DFT results

When Br$_{6}$CaRbSb in P312 is calculated with GGA-PBEsol (remark: without LO-TO splitting), the highest phonon wavenumber at q = 0 (without LO–TO splitting) is 214 cm^-1.

When Hg$_{2}$STe$_{3}$Zn$_{2}$ in P3m1 is calculated with GGA-PBEsol, the Hill shear modulus is 17.15 GPa, the polycrystalline Young's modulus (Hill) is 46.06 GPa, the elastic tensor component C$_{11}$ is 71.58 GPa, the elastic tensor component C$_{12}$ is 38.51 GPa, the elastic tensor component C$_{13}$ is 31.59 GPa and the elastic tensor component C$_{33}$ is 94.49 GPa.

We ran r2SCAN0 on Cu2ZnIn2Se5 in Cm and found that its calculated min. direct gap is 1.587 eV.

We ran r²SCAN on CaCu$_{2}$O$_{3}$ in Pmmn (under biaxial strain of +0.5% in the (001) plane) and found that its electronic density of states near the Fermi level (within about 0.4 eV) is 0.281 states/eV per atom, its total energy per atom referenced to zero strain is 0.396 meV atom⁻¹ and its mean biaxial stress (tension positive) is 0.975 GPa.

We ran DFT-LDA on GeP$_{2}$Pb in I$\bar{4}$2d and found that its V/N is 22.4 A^3/atom.

When TiWCo9Cu in R3m (-0.75% uniaxial strain along [1-100]) is calculated with GGA-PBEsol, the avg. transverse strain ε$_{T}$ is 0.236 %.

When La4CoBiSb in Amm2 (+3% uniaxial strain along [100]) is calculated with GGA-PBEsol, the V/N is 29.3 A^3/atom.

When AlCoNbRu in F$\bar{4}$3m is calculated with WC, the total magnetic moment per atom is 0.24 Bohr magnetons per atom.

We ran HSE on Al$_{2}$LaO$_{6}$Sc in P$\bar{3}$m1 and found that its formation energy is -3.27 eV atom⁻¹.

We ran HSE on AsAuZn in P$\bar{4}$2m (remark: doubtful: it includes the strain energy of another functional's geometry) and found that its formation energy is 0.00 eV atom⁻¹.

When MoCoB2 in Pnma is calculated with SG4, the calculated bandgap energy is 0.00 eV.

When AuCs$_{5}$O$_{2}$Te in P4/mmm (uniaxial [001] strain of +0.75%) is calculated with HSE, the calculated bandgap energy is 2.18 eV.

We ran HSEsol on 1T-VSe2 in P-3m1 and found that its total magnetic moment per atom is 0.36 Bohr magnetons per atom.

When Ag$_{2}$Al$_{3}$Sr in P6/mmm is calculated with r²SCAN, the bulk modulus K is 76 GPa.

We ran WC on MoS2 in Pa-3 (at 2 GPa) and found that its electronic density of states near the Fermi level (within about 0.4 eV) is 0.632 states/eV per atom and its largest atomic spin magnetic moment is 1.241 μB.

We ran r²SCAN on In3AsS3 in P21/m and found that its bulk modulus K is 55 GPa.